According to ωB97M-V/SMD//B3LYP-D4, the second intermediate in the aqueous cleavage of the Si-C bond of SiF3-CH3 (a cluster model of a low-k organosilicate) by NH2O⁻ (3 further explicit waters, etchant at 1 mol/L, associative path; at this point: adduct) has a WBI(Si–C_leaving) of 0.71, a central Si atomic charge (IAO) of 1.82 e and an IAO-derived partial atomic charge on the C being displaced of -0.91 e. According to ωB97M-V/SMD//B3LYP-D4, the first intermediate in the aqueous cleavage of the Si-C bond of SiF3-CH2SiH3 (a cluster model of SiC or SiCO) by F⁻ (3 further explicit waters, etchant at 1 mol/L, associative path; at this point: adduct) has a WBI(Si–C_leaving) of 0.77, a central Si atomic charge (IAO) of 1.94 e and an IAO-derived partial atomic charge on the C being displaced of -1.13 e. At the ωB97M-V/SMD//B3LYP-D4 level, the intermediate in the aqueous cleavage of the Si-C bond of Si(CH2SiH3)2F-CH2SiH3 (a cluster model of SiC or SiCO) by OH⁻ (3 further explicit waters, etchant at 1 mol/L, associative path; at this point: adduct) shows a WBI(Si–C_leaving) of 0.79, a central Si atomic charge (IAO) of 1.54 e, an IAO-derived partial atomic charge on the C being displaced of -1.06 e and a WBI of the newly formed Si–O bond of 0.48. At the ωB97M-V/SMD//B3LYP-D4 level, the second transition state in the aqueous oxidation of the Si-C bond of Si(OH)3-CH2SiH3 (a cluster model of SiC or SiCO) by H2SO5 (3 further explicit waters, etchant at 1 mol/L, its parts already together, multistep oxidation; at this point: C-O forms, Si-C breaks, O-O breaks and H transfer) (remark: probably too high, as this functional overestimates saddles with a long O-O bond) shows a WBI(Si–C_leaving) of 0.51, a central Si atomic charge (IAO) of 1.82 e and an IAO-derived partial atomic charge on the C being displaced of -0.99 e. According to ωB97M-V/SMD//B3LYP-D4, the second transition state in the aqueous cleavage of the Si-C bond of Si(OH)3-CH2SiH3 (a cluster model of SiC or SiCO) by acid hydrolysis with H3O⁺ (3 further explicit waters, etchant at 1 mol/L, dissociative path; at this point: Si-C breaks and H transfer) has a WBI(Si–C_leaving) of 0.16, a central Si atomic charge (IAO) of 1.95 e and an IAO-derived partial atomic charge on the C being displaced of -0.94 e. According to ωB97M-V/SMD//B3LYP-D4, the second transition state in the aqueous cleavage of the Si-C bond of Si(OH)3-CH2Cl (a cluster model of a low-k film, as made or after a plasma) by F⁻ (3 further explicit waters, etchant at 1 mol/L, associative path; at this point: Si-C breaks and H transfer) has a WBI(Si–C_leaving) of 0.14, a central Si atomic charge (IAO) of 1.96 e and an IAO-derived partial atomic charge on the C being displaced of -0.79 e. According to ωB97M-V/SMD//B3LYP-D4, the first transition state in the aqueous cleavage of the Si-C bond of SiF3-CH2SiH3 (a cluster model of SiC or SiCO) by acid hydrolysis with H3O⁺ (3 further explicit waters, etchant at 1 mol/L, associative path; at this point: Si-O forms) (remark: the vibrations don't confirm a saddle) has a WBI(Si–C_leaving) of 0.83, a central Si atomic charge (IAO) of 2.01 e, an IAO-derived partial atomic charge on the C being displaced of -1.15 e and a Wiberg bond index of the forming Si–O bond of 0.06. According to ωB97M-V/SMD//B3LYP-D4, the intermediate in the aqueous cleavage of the Si-C bond of SiF-CH2 at a corner of the cage Si4(CH2)6, whose other corners bear H (a cluster model of SiC) by OH⁻ (3 further explicit waters, etchant at 1 mol/L, associative path; at this point: adduct) has a WBI(Si–C_leaving) of 0.67, a central Si atomic charge (IAO) of 1.57 e, an IAO-derived partial atomic charge on the C being displaced of -1.11 e and a WBI of the newly formed Si–O bond of 0.65. At the ωB97M-V/SMD//B3LYP-D4 level, the first transition state in the aqueous cleavage of the Si-C bond of Si(OSiH3)2(OH)-CH3 (a cluster model of a low-k organosilicate) by acid hydrolysis with H3O⁺ (3 further explicit waters, etchant at 1 mol/L, dissociative path; at this point: Si-C breaks and 3 H transfers) shows a WBI(Si–C_leaving) of 0.46, a central Si atomic charge (IAO) of 1.93 e and an IAO-derived partial atomic charge on the C being displaced of -0.92 e. At the ωB97M-V/SMD//B3LYP-D4 level, the intermediate in the aqueous cleavage of the Si-C bond of Si(CH2SiH3)2F-CH2SiH3 (a cluster model of SiC or SiCO) by F⁻ (3 further explicit waters, etchant at 1 mol/L, associative path; at this point: adduct) shows a WBI(Si–C_leaving) of 0.79, a central Si atomic charge (IAO) of 1.59 e and an IAO-derived partial atomic charge on the C being displaced of -1.07 e. According to ωB97M-V/SMD//B3LYP-D4, the second transition state in the aqueous cleavage of the Si-C bond of Si(OH)3-CH2CH2SiH3 (a cluster model of SiC or SiCO) by OH⁻ (3 further explicit waters, etchant at 1 mol/L, associative path; at this point: Si-C breaks and H transfer) has a WBI(Si–C_leaving) of 0.18, a central Si atomic charge (IAO) of 1.88 e and an IAO-derived partial atomic charge on the C being displaced of -0.82 e. At the ωB97M-V/SMD//B3LYP-D4 level, the second transition state in the aqueous cleavage of the Si-C bond of Si(CH2SiH3)F2-CH2SiH3 (a cluster model of SiC or SiCO) by OH⁻ (3 further explicit waters, etchant at 1 mol/L, associative path; at this point: Si-C breaks and H transfer) shows a WBI(Si–C_leaving) of 0.18, a central Si atomic charge (IAO) of 1.89 e and an IAO-derived partial atomic charge on the C being displaced of -1.20 e.